Cd4SSeTe2 (space group P3m1, No. 156)
functional: Stillinger-Weber (force field)
atomic volume: 29.9 Å3/atom

Sn2GeSe6 (space group P-31m, No. 162), at 4.5 GPa
functional: DFT-LDA
atomic volume: 22.2 Å3/atom

KFe2As2 (space group I4/mmm), +0.5% uniaxial strain along [100]
functional: SevenNet-0 (machine-learned potential)
atomic volume: 20.0 Å3/atom

AuNi4Co2Fe (space group Pmm2, No. 25), biaxially strained by +1% in the (100) plane
functional: EAM (force field)
atomic volume: 11.8 Å3/atom

InGa2AlO6 (space group Cm)
functional: DFT (PBE)
atomic volume: 11.6 Å3/atom

MoZrHf2N4 (space group P4mm, No. 99), at 2 GPa
functional: DFT (r2SCAN)
atomic volume: 11.3 Å3/atom

YGaAlN3 (space group P3m1)
functional: DFT (PBEsol)
atomic volume: 13.1 Å3/atom

AlGaSc2N4 (space group P3m1, No. 156), biaxially strained by +1.6% in the (0001) plane
functional: DFT (PBEsol)
atomic volume: 12.7 Å3/atom